DFT results

Compound  Symmetry  Case  measured  Method  Result
VW  Imma  (001) surface  -  r2SCAN meta-GGA  work function Φ 4.90 eV
Ti2SnO5  Cmcm  -  -  r2SCAN meta-GGA  net magnetic moment μ 0.00 μB/atom
(11-20) Nb3ReOs surface  R-3m  -  -  r2SCAN meta-GGA  work function Φ 4.51 eV
(111) Y4Sb3O surface  P4/nmm  -  -  DFT (PBEsol)  E_surf 0.78 J/m²
(001) AgIn3Sb2Te2 surface  P-4m2  -  -  HSE06, as a correction to r²SCAN+rVV10  HSE06-calculated ionization energy (IE) 5.07 eV; HSE06 electron affinity of the most stable surface 4.45 eV
PtSiS  P213  -  -  r²SCAN+rVV10  net magnetic moment μ 0.00 μB/atom
Ni2Cu2Zn3Ge  R-3m  -  -  r²SCAN+rVV10  density ρ 8.89 g/cm3; formation energy with respect to competing phases 28 meV atom⁻¹; cohesive energy 3.56 eV/atom; N(EF) 0.35 per eV per atom
SrCa2O2(O2)  P4/nmm  -  -  r2SCAN meta-GGA  formation energy per atom -2.70 eV/atom
Ag2HgGeTe2S2  C2  -  -  r²SCAN+rVV10  density ρ 6.34 g/cm3; formation energy with respect to competing phases 47 meV atom⁻¹; cohesive energy 2.96 eV/atom
Zn2Sn2SbP3  C2  -  -  r²SCAN+rVV10  formation energy per atom -0.19 eV/atom
Ru4Ga3As3  C222  -  -  r²SCAN+rVV10  density ρ 9.16 g/cm3; cohesive energy 4.85 eV/atom
silicon carbide  Cmc2_1  -  SiC (3C, F-43m): formation enthalpy = -62.7 kJ/mol (298 K)  r2SCAN meta-GGA  formation energy per atom -0.24 eV/atom
Bi2S  P-3m1  -  -  r²SCAN+rVV10  density ρ 8.34 g/cm3; formation energy with respect to competing phases 40 meV atom⁻¹; cohesive energy 2.94 eV/atom; N(EF) 0.06 per eV per atom
(10-11) GdRu15RhGe15 surface  R3  -  -  r2SCAN meta-GGA  E_surf 1.53 J/m²
Pb3MgSe4  Cmmm  -  -  r²SCAN+rVV10  B0 57 GPa
β-HfNBr  R-3m  -  -  HSE06 hybrid DFT  calculated minimum direct energy gap 3.49 eV; calculated band gap including spin-orbit coupling 2.76 eV
Ca7CdO8  Fm-3m  -  -  r2SCAN meta-GGA  rigidity modulus 77 GPa; elastic modulus (E) 190 GPa
Mg2HfTiN4  C2  -  -  r²SCAN+rVV10  net magnetic moment μ 0.00 μB/atom
W3TeSe5  Cm  -  -  r²SCAN+rVV10  net magnetic moment μ 0.00 μB/atom
(001) Ge7Se12F4 surface  I-4  -  -  HSE06, as a correction to r²SCAN+rVV10  ionisation energy (IE) of the most stable crystal face calculated with HSE06 7.61 eV; depth of the HSE06 conduction band minimum below the vacuum level 5.49 eV
Ti2Ru8AlSi5  P4/mmm  -  -  r2SCAN meta-GGA  net magnetic moment μ 0.00 μB/atom
Mn3NiSb3  Pnma  -  -  r2SCAN meta-GGA  highest magnetic moment on any atom 3.85 μ_B; volume magnetization μ0M 0.97 T; absolute spin polarisation at the Fermi level 13 %; min(E_non-FM) − EFM 36 meV per magnetic atom
(0001) Ta2Mo2O11 surface  R-3m  -  -  r²SCAN+rVV10  ionisation potential from a semi-local functional 9.01 eV; CBM depth below vacuum (semi-local functional) 5.91 eV
InSbO4  P4/m  -  -  DFT (PBEsol)  mean atomic volume 15.4 Å³ per atom